Calculated properties

When tetragonal BST50 in I4mm (+2.4% biaxial strain in the (001) plane) is calculated with DFT-r2SCAN, the total energy per atom referenced to zero strain is 13.72 meV per atom and the avg. in-plane stress (+ = tension) is 7.380 GPa.
When orthorhombic TaNb2N3 in Immm (at 2 GPa) is calculated with MACE-MPA-0 (machine-learned potential), the cell volume per atom is 11.1 Å3/atom.
We ran TPSS on monoclinic nickel gallium sulfide in C2/m (+1.5% uniaxial strain along [010]) and found that its magnetic moment is 0.00 Bohr magnetons per atom.
We ran PBE+D3(BJ) on trigonal Hf2ZrSe3Te3 in P3m1 (+1% biaxial strain in the (0001) plane, other dimensions held) and found that its density of states N(E) averaged over approximately EF ± 0.2 eV is 0.207 states/eV per atom, its total energy per atom referenced to zero strain is 1.788 meV per atom and its avg. in-plane stress (+ = tension) is 1.077 GPa.
We ran DFT-PBEsol on Na3BaLuSe4 in P-43m (+0.5% uniaxial strain along [001]) and found that its harmonic mean of the directional hole effective masses is 1.172 m0, its total energy per atom referenced to zero strain is 0.049 meV per atom and its uniaxial stress (tension positive) is 0.132 GPa.
We ran DFT (LDA) on orthorhombic GaAl3Sb4 in I212121 and found that its relative energy E_rel (reference: P-4m2 ordering) is 0.265 meV per atom.
We ran optB88-vdW on trigonal Ga2SeS in P3m1 (P3m1 order with 0% unlike pairs) (remark: doubtful: it includes the strain energy of another functional's geometry) and found that its energy relative to the P-6m2 ordering with 33% unlike pairs is -0.216 meV per atom.
We ran PBE+U on orthorhombic BaEuHg2S4 in Pmc21 and found that its magnetic moment is 0.88 Bohr magnetons per atom.
When trigonal GeSiCSn in P3m1 (at 12 GPa) is calculated with SevenNet-0 (machine-learned potential), the cell volume per atom is 16.3 Å3/atom.
When WCrB8 in C2/m is calculated with PET-OMat-S (machine-learned potential), the formation energy is -0.16 eV/atom.
We ran PBE+D3(BJ) on monoclinic WMoO4 in Cm and found that its cell volume per atom is 11.5 Å3/atom.
When orthorhombic CoMoSi4 in Cmme is calculated with DFT-PBE, the formation energy is -0.22 eV/atom.